compound & symmetry & method & remark & result \\
\hline
RbSmGaH7 & P21, #4 & r2SCAN & 4f moments left out & net magnetization 0.00 μB/atom \\
BeNiAlO4 & P21/c, #14 & HSE06 & - & calculated min. direct gap 2.47 eV; density ρ 4.52 g cm⁻³; energy relative to competing phases 71 meV per atom \\
Bi2HgB8N8 & R-3m, #166 & vdW-DF3-opt2 & - & formation energy per atom -1.06 eV atom⁻¹ \\
Ni3NbO6 & P-1, #2 & r²SCAN+U & - & net magnetization 0.00 μB/atom \\